First-principles data

## Zn<sub>4</sub>FeHf (F-43m), Ta substituting for Hf (Ta<sub>Hf</sub>), sublattice concentration 1/4
DFT-PBEsol results
remark: doubtful
substitution energy: 1.6 eV

## YAu2 (I4/mmm), In substituting for Au, 1 in 18
DFT-PBEsol results
substitution energy: 0.8 eV